{"formula": "NbCo2Zn", "sg": "Fm-3m", "xc": "DFT-r2SCAN", "slope of ln(magnetic moment) vs. ln(volume)": 1.70, "inverse volume compressibility [GPa]": 178}
{"formula": "tetragonal CeZn₂Al₂", "sg": "I4/mmm, tetragonal", "xc": "DFT-r2SCAN", "slope of ln(magnetic moment) vs. ln(volume)": 0.66, "inverse volume compressibility [GPa]": 79.7}
{"formula": "TiAu3", "sg": "Pmmn", "xc": "DFT-r2SCAN", "slope of ln(magnetic moment) vs. ln(volume)": 3.04, "inverse volume compressibility [GPa]": 159}
{"formula": "rhombohedral Ca₂Ni₃Ir", "sg": "R3̄m, rhombohedral", "xc": "DFT-r2SCAN", "slope of ln(magnetic moment) vs. ln(volume)": 7.73, "inverse volume compressibility [GPa]": 121}
{"formula": "cubic Mn₃Si", "sg": "Pm3̄n, cubic", "xc": "DFT-r2SCAN", "slope of ln(magnetic moment) vs. ln(volume)": 1.40, "inverse volume compressibility [GPa]": 80.9}
{"formula": "Fe4CuAl5", "sg": "P4/mmm", "xc": "DFT-r2SCAN", "slope of ln(magnetic moment) vs. ln(volume)": 2.21, "inverse volume compressibility [GPa]": 120}
{"formula": "monoclinic La₈Rh₂C", "sg": "C2/m, monoclinic", "xc": "DFT-r2SCAN", "slope of ln(magnetic moment) vs. ln(volume)": 2.86, "inverse volume compressibility [GPa]": 16.8}
{"formula": "La6AsO12", "sg": "R-3", "xc": "DFT-r2SCAN", "slope of ln(magnetic moment) vs. ln(volume)": 0.22, "inverse volume compressibility [GPa]": 123}
{"formula": "tetragonal Mn₂Co₂NiIrAl₂", "sg": "P4̄m2, tetragonal", "xc": "DFT-r2SCAN", "slope of ln(magnetic moment) vs. ln(volume)": 0.51, "inverse volume compressibility [GPa]": 191}
{"formula": "orthorhombic Cr₂MnZnN", "sg": "Amm2, orthorhombic", "xc": "DFT-r2SCAN", "slope of ln(magnetic moment) vs. ln(volume)": 0.81, "inverse volume compressibility [GPa]": 125}
{"formula": "VPd12Al3", "sg": "P4/mmm", "xc": "DFT-r2SCAN", "slope of ln(magnetic moment) vs. ln(volume)": 4.50, "inverse volume compressibility [GPa]": 181}
{"formula": "CaMn6As4", "sg": "P-6m2", "xc": "DFT-r2SCAN", "slope of ln(magnetic moment) vs. ln(volume)": 0.58, "inverse volume compressibility [GPa]": 65.2}
{"formula": "orthorhombic ScZrAl₂", "sg": "Pmmm, orthorhombic", "xc": "DFT-r2SCAN", "slope of ln(magnetic moment) vs. ln(volume)": 2.95, "inverse volume compressibility [GPa]": 92.2}
{"formula": "MgTi5Mn4", "sg": "P4/mmm", "xc": "DFT-r2SCAN", "slope of ln(magnetic moment) vs. ln(volume)": 5.30, "inverse volume compressibility [GPa]": 89.3}
{"formula": "Ti2Cr2C3", "sg": "C2/m", "xc": "DFT-r2SCAN", "slope of ln(magnetic moment) vs. ln(volume)": 3.35, "inverse volume compressibility [GPa]": 196}
{"formula": "rhombohedral La₂MgIrO₆", "sg": "R3̄, rhombohedral", "xc": "DFT-r2SCAN", "slope of ln(magnetic moment) vs. ln(volume)": 0.11, "inverse volume compressibility [GPa]": 166}